compound & symmetry & case & theory & result \\
\hline
orthorhombic Co5 Ti3 & Cmmm & +1% uniaxial strain along [001] & BEEF-vdW & N(E) within ~0.2 eV of EF 0.617 states/eV per atom; electron spin polarization in an energy window around EF -19.23 %; maximum local spin moment 0.638 μ_B \\
monoclinic Lu1 Nb1 Se4 & C2/c & - & r2SCAN & average distance from the Se site to its first coordination shell 2.537 Å \\
orthorhombic Ba3 Cd1 O4 & Cmmm & - & revM11 & calculated direct gap Eg,dir 8.260 eV \\
monoclinic C4 Hf2 Sc1 V1 & P2/m & -4.5% biaxial strain in the (010) plane & SevenNet-0 (machine-learned potential) & strain energy per atom 65.51 meV per atom; mean in-plane stress (negative in compression) -21.55 GPa \\
orthorhombic O8 P1 Sc2 Ta1 & Cmmm & at 6 GPa & r2SCAN & electron effective mass m* 1.13 m0 \\
ZnSiO3 ilmenite & - & -1% biaxial strain in the (10-10) plane & PBEsol+D3 & electron effective mass m* 0.34 m0 \\
monoclinic C7H5BrTe2 & P2_1 & - & r²SCAN+D3(BJ) & enthalpy of formation 0.21 eV per atom \\
rhombohedral Ir3 Ta1 & R-3m & - & MACE-MPA-0 (machine-learned potential) & lowest optical-branch frequency at the BZ center (negative for an imaginary mode) 88.25 1/cm \\
monoclinic Nb1 P2 & C2/m & - & WC & calculated energy band gap 0.00 eV \\
In5Ga2N7 & R3m & - & r2SCAN & ΘD (elastic) 418.6 K \\
Ga3AlSe3S & P3m1 & - & revM11 & calculated direct gap Eg,dir 6.573 eV \\
MgHgTe2 & Pmn21 & -0.75% uniaxial strain along [010] & r2SCAN & volume per atom 34.5 A^3/atom \\